Computed values

* CrCl3 (No. 193): PBE with spin-orbit coupling in second variation orbital moment of the most magnetic atom in PBE -0.021 μB